{"formula": "La7GaO12", "sg": "P1, no. 1", "xc": "DFT (r2SCAN)", "electron band mass [m0]": 0.67}